Simulation summary

crystal  space group  system  theory  remark  result
gamma-indium(II) selenide  R3m, No. 160  tantalum at an interstitial site  r2SCAN+rVV10  this charge state isn't settled  net atomic charge of Ta from Bader analysis, defect charge state 0 1.25 e
As₂Se₃ (arsenic(III) selenide)  C2/m, No. 12  tantalum at an interstitial site  r2SCAN+rVV10  the guest may have taken a host atom's site  net atomic charge of Ta from Bader analysis, defect charge state +3 1.85 e
BiSbTe3  P2/m  Ta on Bi's site, an ordered alloy  r2SCAN+rVV10  -  net atomic charge of Ta from Bader analysis, defect charge state +2 1.52 e; net atomic charge of Ta from Bader analysis, defect charge state +1 1.42 e; net atomic charge of Ta from Bader analysis, defect charge state 0 1.30 e
zincblende Ge₀.₅Si₀.₅  -  tantalum at an interstitial site  r2SCAN  -  net atomic charge of Ta from Bader analysis, defect charge state 0 0.70 e; net atomic charge of Ta from Bader analysis, defect charge state -1 0.62 e
1T-hafnium(IV) sulfide  -  tantalum on the hafnium site  r2SCAN+rVV10  -  net atomic charge of Ta from Bader analysis, defect charge state +1 2.27 e; net atomic charge of Ta from Bader analysis, defect charge state -1 1.98 e
cubic strontium titanium oxide  -  tantalum on the titanium site  r2SCAN  -  net atomic charge of Ta from Bader analysis, defect charge state +1 2.99 e
tetragonal hafnium dioxide  -  tantalum at an interstitial site  r2SCAN  this charge state isn't settled  net atomic charge of Ta from Bader analysis, defect charge state +5 2.86 e; net atomic charge of Ta from Bader analysis, defect charge state +3 2.20 e; net atomic charge of Ta from Bader analysis, defect charge state +1 1.52 e
HfZrO4  P-1  Ta on Hf's site, an ordered alloy  r2SCAN  -  net atomic charge of Ta from Bader analysis, defect charge state +1 3.04 e; net atomic charge of Ta from Bader analysis, defect charge state 0 2.69 e; net atomic charge of Ta from Bader analysis, defect charge state -1 2.38 e
2H-MoSe2  P63/mmc  interstitial Ta  r2SCAN+rVV10  -  net atomic charge of Ta from Bader analysis, defect charge state +3 1.64 e; net atomic charge of Ta from Bader analysis, defect charge state +2 1.42 e; net atomic charge of Ta from Bader analysis, defect charge state -1 1.31 e
Y₃Al₅O₁₂ garnet  -  tantalum on the aluminum site, substitutional site 16a, coordination number 6 with O ligands, mean bond length at the site 1.92 Å  r2SCAN  -  net atomic charge of Ta from Bader analysis, defect charge state +2 3.08 e; net atomic charge of Ta from Bader analysis, defect charge state +1 2.61 e; net atomic charge of Ta from Bader analysis, defect charge state -1 1.98 e
tungstenite (tungsten(IV) sulfide)  P6₃/mmc, No. 194  tantalum on the tungsten site  r2SCAN+rVV10  -  net atomic charge of Ta from Bader analysis, defect charge state -1 1.80 e
alpha-gallia  -  tantalum on the gallium site  r2SCAN  -  net atomic charge of Ta from Bader analysis, defect charge state +2 3.04 e
ordered Sc₀.₁₂₅Al₀.₈₇₅N  Cm, No. 8  tantalum on the aluminum site, ordered alloy, Wyckoff position 2a, coordinated by 4 N at an average distance of 1.91 Å  r2SCAN  -  net atomic charge of Ta from Bader analysis, defect charge state +2 2.56 e; net atomic charge of Ta from Bader analysis, defect charge state +1 2.21 e; net atomic charge of Ta from Bader analysis, defect charge state -2 0.98 e
ZnInGaO₄ (IGZO)  R3m, No. 160  tantalum on the zinc site  r2SCAN  -  net atomic charge of Ta from Bader analysis, defect charge state +3 2.91 e
FeSi-type ruthenium monosilicide  P2₁3, No. 198  tantalum at an interstitial site  r2SCAN  the guest may have taken a host atom's site; may be far off, from a poor partition  net atomic charge of Ta from Bader analysis, defect charge state +3 1.42 e; net atomic charge of Ta from Bader analysis, defect charge state +1 1.36 e; net atomic charge of Ta from Bader analysis, defect charge state 0 1.33 e
sinoite (disilicon dinitride oxide)  -  tantalum at an interstitial site  r2SCAN  -  net atomic charge of Ta from Bader analysis, defect charge state +4 2.46 e; net atomic charge of Ta from Bader analysis, defect charge state +3 1.98 e; net atomic charge of Ta from Bader analysis, defect charge state 0 1.20 e; net atomic charge of Ta from Bader analysis, defect charge state -1 1.03 e; net atomic charge of Ta from Bader analysis, defect charge state -2 2.05 e; net atomic charge of Ta from Bader analysis, defect charge state -3 0.64 e
zincblende cadmium(II) sulfide  F4̄3m, No. 216  tantalum at an interstitial site  r2SCAN  -  net atomic charge of Ta from Bader analysis, defect charge state +5 2.10 e; net atomic charge of Ta from Bader analysis, defect charge state +4 1.85 e; net atomic charge of Ta from Bader analysis, defect charge state +2 1.48 e; net atomic charge of Ta from Bader analysis, defect charge state +1 1.25 e
rhombohedral YOF  R-3m  interstitial Ta  r2SCAN  -  net atomic charge of Ta from Bader analysis, defect charge state +5 2.89 e; net atomic charge of Ta from Bader analysis, defect charge state +3 2.11 e; net atomic charge of Ta from Bader analysis, defect charge state +2 1.76 e; net atomic charge of Ta from Bader analysis, defect charge state +1 1.42 e